Calculated properties

Calculations on Mg2AgAlTe4 (space group I-42m) with vdW-DF-cx yield a calculated band gap E_g of 1.87 eV.

With HSE06 hybrid DFT, we obtain for MoW5Ir4Ni2 (space group Cm) a calculated band gap E_g of 0.00 eV.

With PBEsol+D3, we obtain for K2AuCuSe2 (space group C2/m) (+1.5% biaxial strain in the (010) plane) a calculated band gap E_g of 1.43 eV.

Calculations on TaFe2B4 (space group Immm) with r2SCAN meta-GGA yield a near-Fermi-level density of states (DOS, window half-width ≈ 0.2 eV) of 0.366 states/eV per atom, a DOS spin polarization near E_F of -49.02 % and a largest atomic spin magnetic moment of 1.340 μ_B.

Calculations on HfCoGe (space group Pnma) with r2SCAN meta-GGA yield a formation energy from the elements of -0.64 eV per atom.

With HSE06 hybrid DFT, we obtain for Ti2ZrMoS8 (space group P2/m) (-1.5% uniaxial strain along [100]) a near-Fermi-level density of states (DOS, window half-width ≈ 0.4 eV) of 0.103 states/eV per atom, a DOS spin polarization near E_F of 76.32 % and a largest atomic spin magnetic moment of 1.478 μ_B.

With r2SCAN meta-GGA, we obtain for Co5Ge3 (space group Cmmm) (remark: doubtful) a formation energy from the elements of -0.01 eV per atom.

Calculations on IrCu (space group Pm-3m) with optB86b-vdW yield a formation energy from the elements of 0.31 eV per atom.

Calculations on CoNiCu (space group P3m1) (at 12 GPa) with DFT-LDA yield a near-Fermi-level density of states (DOS, window half-width ≈ 0.2 eV) of 0.983 states/eV per atom, a Fermi-surface average of v_F of 3.135 10⁵ m/s, a DOS spin polarization near E_F of -60.07 %, a largest atomic spin magnetic moment of 1.401 μ_B, a magnetocrystalline anisotropy energy (positive for an easy axis) of 0.048 meV atom⁻¹ and an E_MCA/V (easy axis positive) of 0.773 MJ/m³.

With HSE06 hybrid DFT, we obtain for Ru2RhCo4Ni (space group P4/mmm) a near-Fermi-level density of states (DOS, window half-width ≈ 0.2 eV) of 0.420 states/eV per atom, a DOS spin polarization near E_F of -41.05 % and a largest atomic spin magnetic moment of 2.138 μ_B.

With BEEF-vdW, we obtain for TlVF8 (space group Amm2) (+1% uniaxial strain along [001]) (remark: doubtful) a m_h* (harmonic average over directions) of 0.951 m_0.

With BLYP, we obtain for BaSrCo4O8 (space group P-3) a largest atomic spin magnetic moment of 2.137 μ_B.

Calculations on YCo2As2 (space group I4/mmm) with PET-OMat-S (machine-learned potential) yield a shear modulus (VRH average) of 58.39 GPa, a Young's modulus E in the Hill approximation of 149.8 GPa, a single-crystal elastic constant C11 of 208.3 GPa, a single-crystal elastic constant C12 of 64.41 GPa, a single-crystal elastic constant C13 of 79.53 GPa and a single-crystal elastic constant C33 of 172.7 GPa.

With PBEsol+DMFT, we obtain for CrNi2Al (space group P4_2/mmc) a maximum PM-phase persistent d-shell moment of 3.764 μ_B and a max. d-shell μ_inst of 3.954 μ_B.

Calculations on Ca2CdO3 (space group C2/c) with Hartree-Fock (remark: doubtful: it includes the strain energy of another functional's geometry) yield a total-energy difference E − E(ordered Immm) of 0.151 meV atom⁻¹.

Calculations on Ti2AlSi2 (space group Immm) with r2SCAN meta-GGA yield a V/N of 14.9 Å^3/atom.

With PET-OMAD-S (machine-learned potential), we obtain for Ga2BN2Sb (space group P3m1) (remark: doubtful: it includes the strain energy of another functional's geometry) a formation energy from the elements of -0.07 eV per atom.

With HSE06+D3, we obtain for ZrTiSe2S2 (space group P2/m) (-0.75% biaxial strain in the (100) plane) a cell length a of 6.129 Å, a b lattice parameter of 3.572 Å, a lattice constant c of 6.174 Å, a volumetric mass density of 4.440 g/cc, an average nearest-neighbor distance of 2.486 Å and a shortest center-to-vertex distance in the Se coordination polyhedron of 2.553 Å.

With BEEF-vdW, we obtain for Co5Si (space group Cmmm) (on the lattice of Co5Ge) a near-Fermi-level density of states (DOS, window half-width ≈ 0.2 eV) of 1.242 states/eV per atom, a DOS spin polarization near E_F of -68.09 % and a largest atomic spin magnetic moment of 1.528 μ_B.

With vdW-DF-cx, we obtain for NaLiMgZrSe4 (space group P2/m) (-1.5% uniaxial strain along [100], other dimensions held) a calculated lowest direct band-gap energy E_dir of 0.501 eV.

With SevenNet-l3i5 (machine-learned potential), we obtain for Cd4ZnSe3STe (space group C2) (Imm2 order with 20% unlike pairs) a configurational energy relative to the ordered Imm2 structure containing 40% unlike pairs of 0.233 meV atom⁻¹.

With HSE06 hybrid DFT, we obtain for Pt4CoAl5 (space group P4/mmm) (on the lattice of Rh4CoAl5) a net magnetic moment μ of 0.11 μB per atom.

With HSE06 hybrid DFT, we obtain for MnZn2WO6 (space group P1) (spins up-up-down) a calculated band gap E_g of 2.34 eV.

With GW (G₀W₀@PBEsol), we obtain for Ba2GaNbO6 (space group P4/mmm) (-2.4% uniaxial strain along [100], other dimensions held) a calculated lowest direct band-gap energy E_dir of 2.737 eV.

With HSE06@PBE, we obtain for Tl3AsS3 (space group R3m) (+1.6% biaxial strain in the (0001) plane, other dimensions held) a calculated lowest direct band-gap energy E_dir of 1.432 eV.

With PET-MAD-S 1.6 (machine-learned potential), we obtain for In3BAl2Sb6 (space group Pmm2) a shear modulus (VRH average) of 25.05 GPa, a Young's modulus E in the Hill approximation of 64.46 GPa, a polycrystalline Poisson's ratio ν (Hill average) of 0.287, a Vickers hardness (empirical model) of 3.783 GPa, a longitudinal wave velocity of the polycrystalline aggregate of 3.979 km/s and a shear sound speed (polycrystalline) of 2.176 km/s.

Calculations on Mg6ZnAl (space group P4/mmm) with DFT (PBEsol) yield a formation energy from the elements of 0.00 eV per atom.

With Stillinger-Weber (force field), we obtain for Cd3Zn3SeTe5 (space group P3m1) a V/N of 30.0 Å^3/atom.

Calculations on Nb4W5 (space group I4/mmm) (+3.6% uniaxial strain along [110]) with HSE06 hybrid DFT yield a near-Fermi-level density of states (DOS, window half-width ≈ 0.2 eV) of 0.498 states/eV per atom, a strain energy per atom of 12.15 meV atom⁻¹ and a uniaxial stress (+ tensile, − compressive) of 7.114 GPa.

With LAK, we obtain for CsMgBiCl6 (space group P312) (at 3 GPa) a calculated band gap E_g of 4.48 eV.

Calculations on Pd2PtNi9 (space group P4/mmm) (on the lattice of Fe2PtNi9) with DFT (PBEsol) yield a near-Fermi-level density of states (DOS, window half-width ≈ 0.4 eV) of 1.464 states/eV per atom, a DOS spin polarization near E_F of -52.96 % and a largest atomic spin magnetic moment of 0.674 μ_B.

Calculations on GeSe2 (germanium diselenide) (space group Fdd2) (+2.4% biaxial strain in the (100) plane) with r2SCAN meta-GGA yield a V/N of 31.4 Å^3/atom.